Q: What does LAK with a full core hole on r²SCAN geometries give for an O atom (neighbours Ga at 1.92 Å (which has 4 O), Ga at 1.97 Å (4 O), In at 2.18 Å (5 O); 2.51 Å from the defect) at an O vacancy (charge +2; the missing O was bonded to 1 In and 2 Ga; nearest metals Ga at 2.3 Å, In at 2.3 Å, Ga at 2.8 Å, Ga at 3.2 Å and Ga at 3.2 Å) in amorphous In-Ga-Zn-O (In:Ga:Zn = 1:3:2) (broadened by 1 eV, energy scale aligned to the experimental peak of ZnO) (remark: such values missed their lab check; a learned potential made the glass)?
A: The onset of the O K-edge absorption (where the cross-section reaches 0.25 Mb) is 531.61 eV, the centroid of the O K-edge absorption (over 528 to 548 eV) is 538.54 eV, the peak energy of the O K-edge absorption (1st of 5 peaks) is 532.8 eV, the peak energy of the O K-edge absorption (2nd of 5 peaks) is 535.0 eV, the peak energy of the O K-edge absorption (3rd of 5 peaks) is 536.9 eV and the peak energy of the O K-edge absorption (4th of 5 peaks) is 540.1 eV.

Task: estimate the r²SCAN with a full core hole result for a hydroxyl's O at interstitial H (charge +1) in amorphous phase of InGaZnO₄ (270 K/ps quench) (remark: such values missed their lab check; a learned potential made the glass; some sites include a lasting rearrangement of the glass).
Answer: onset of the O K-edge absorption (where the cross-section reaches 0.25 Mb, with 1 eV broadening, calibrated to ZnO's measured peak, mean over the 6 sites where it's bonded to 1 In, 1 Ga and 1 Zn) 533.79 eV, onset of the O K-edge absorption (where the cross-section reaches 0.25 Mb, with 1 eV broadening, calibrated to ZnO's measured peak, mean over the 6 sites where it's bonded to 1 In and 2 Zn) 533.42 eV, centroid of the O K-edge absorption (over 528 to 548 eV, with 1 eV broadening, calibrated to ZnO's measured peak, mean over 36 sites) 539.41 eV, centroid of the O K-edge absorption (over 528 to 548 eV, with 1 eV broadening, calibrated to ZnO's measured peak, lowest of 36 sites) 538.82 eV, centroid of the O K-edge absorption (over 528 to 548 eV, with 1 eV broadening, calibrated to ZnO's measured peak, highest of 36 sites) 539.99 eV and scatter (1σ) of the centroid of the O K-edge absorption (over 36 sites) 0.28 eV

Q: What does r²SCAN with a full core hole give for an O atom (of a hydroxyl; neighbours Zn at 2.04 Å (which has 4 O), In at 2.21 Å (6 O), In at 2.27 Å (5 O); H at 0.981 Å; 0.98 Å from the defect) at interstitial H (charge +1; as a hydroxyl; nearest metals Zn at 2.4 Å, Zn at 2.5 Å, In at 2.6 Å, In at 2.7 Å and In at 2.9 Å) in non-crystalline In-Zn oxide of metal composition In:Zn = 2:1 (broadened by 1 eV, energy scale aligned to the experimental peak of ZnO) (remark: such values missed their lab check; a learned potential made the glass)?
A: The onset of the O K-edge absorption (where the cross-section reaches 0.25 Mb) is 533.80 eV, the centroid of the O K-edge absorption (over 528 to 548 eV) is 539.09 eV, the peak energy of the O K-edge absorption (1st of 2 peaks) is 536.4 eV and the peak energy of the O K-edge absorption (2nd of 2 peaks) is 546.0 eV.

Task: estimate the LAK with a full core hole on r²SCAN geometries result for an O atom (of a hydroxyl; neighbours Ga at 1.91 Å (which has 4 O), In at 2.29 Å (6 O), In at 2.33 Å (6 O); H at 0.991 Å; 0.99 Å from the defect) at interstitial H (charge +1; as a hydroxyl; nearest metals Ga at 2.4 Å, Ga at 2.5 Å, In at 2.5 Å, Ga at 2.6 Å and In at 2.8 Å) in non-crystalline In-Ga oxide of metal composition In:Ga = 1:2 (broadened by 1 eV, energy scale aligned to the experimental peak of ZnO) (remark: such values missed their lab check; a learned potential made the glass).
Answer: onset of the O K-edge absorption (where the cross-section reaches 0.25 Mb) 534.03 eV, centroid of the O K-edge absorption (over 528 to 548 eV) 539.79 eV, peak energy of the O K-edge absorption (1st of 3 peaks) 535.6 eV, peak energy of the O K-edge absorption (2nd of 3 peaks) 537.2 eV and peak energy of the O K-edge absorption (3rd of 3 peaks) 539.3 eV

Task: estimate the r²SCAN with a full core hole result for an O atom (of a hydroxyl; neighbours In at 2.15 Å (which has 5 O), In at 2.16 Å (5 O), In at 2.33 Å (6 O); H at 0.968 Å; 0.97 Å from the defect) at interstitial H (charge +1; as a hydroxyl; nearest metals In at 2.7 Å, In at 2.7 Å, In at 2.9 Å, Zn at 3.1 Å and In at 3.1 Å) in amorphous In-Ga-Zn-O (In:Ga:Zn = 10:1:1) (broadened by 1 eV, energy scale aligned to the experimental peak of ZnO) (remark: such values missed their lab check; a learned potential made the glass).
Answer: onset of the O K-edge absorption (where the cross-section reaches 0.25 Mb) 533.72 eV, centroid of the O K-edge absorption (over 528 to 548 eV) 539.42 eV, peak energy of the O K-edge absorption (1st of 3 peaks) 535.5 eV, peak energy of the O K-edge absorption (2nd of 3 peaks) 538.7 eV and peak energy of the O K-edge absorption (3rd of 3 peaks) 541.2 eV

Task: estimate the LAK with a full core hole on r²SCAN geometries result for an O atom (neighbours Ga at 1.89 Å (which has 4 O), Ga at 1.94 Å (4 O), In at 2.39 Å (6 O); 3.24 Å from the defect) at an O vacancy (charge 0; the missing O was bonded to 1 In and 2 Ga; nearest metals In at 1.7 Å, Ga at 1.8 Å, Ga at 2.5 Å, Ga at 3.3 Å and In at 3.4 Å) in amorphous In-Ga oxide (In:Ga = 2:1) (1 eV broadening, energy scale calibrated to ZnO's measured peak) (remark: such values missed their lab check; a learned potential made the glass; includes a lasting rearrangement of the glass).
Answer: onset of the O K-edge absorption (where the cross-section reaches 0.25 Mb) 531.78 eV, centroid of the O K-edge absorption (over 528 to 548 eV) 538.47 eV, peak energy of the O K-edge absorption (1st of 3 peaks) 533.8 eV, peak energy of the O K-edge absorption (2nd of 3 peaks) 538.5 eV and peak energy of the O K-edge absorption (3rd of 3 peaks) 545.0 eV

Q: What does LAK with a full core hole on r²SCAN geometries give for an O atom (of a hydroxyl; neighbours Zn at 2.01 Å (which has 4 O), Zn at 2.06 Å (4 O), Zn at 2.10 Å (4 O); H at 0.968 Å; 0.97 Å from the defect) at interstitial H (charge +1; as a hydroxyl; nearest metals Zn at 2.6 Å, Zn at 2.6 Å, Zn at 2.7 Å, Zn at 3.1 Å and Ga at 3.4 Å) in non-crystalline Ga-Zn oxide of metal composition Ga:Zn = 1:5 (broadened by 1 eV, energy scale aligned to the experimental peak of ZnO) (remark: such values missed their lab check; a learned potential made the glass; includes a lasting rearrangement of the glass)?
A: The onset of the O K-edge absorption (where the cross-section reaches 0.25 Mb) is 533.45 eV, the centroid of the O K-edge absorption (over 528 to 548 eV) is 539.46 eV, the peak energy of the O K-edge absorption (1st of 3 peaks) is 535.3 eV, the peak energy of the O K-edge absorption (2nd of 3 peaks) is 539.0 eV and the peak energy of the O K-edge absorption (3rd of 3 peaks) is 544.5 eV.

Task: estimate the r²SCAN with a full core hole result for an O atom (neighbours Ga at 1.87 Å (which has 4 O), Ga at 1.87 Å (4 O), Ga at 2.07 Å (3 O); 3.14 Å from the defect) at an O vacancy (charge 0; the missing O was bonded to 3 Ga; nearest metals Ga at 1.4 Å, Ga at 1.5 Å, Ga at 2.8 Å, Ga at 3.4 Å and Ga at 3.6 Å) in non-crystalline Ga-Zn oxide of metal composition Ga:Zn = 2:1 (broadened by 1 eV, energy scale aligned to the experimental peak of ZnO) (remark: such values missed their lab check; a learned potential made the glass; includes a lasting rearrangement of the glass).
Answer: onset of the O K-edge absorption (where the cross-section reaches 0.25 Mb) 532.43 eV, centroid of the O K-edge absorption (over 528 to 548 eV) 538.37 eV and peak energy of the O K-edge absorption (the only peak) 534.1 eV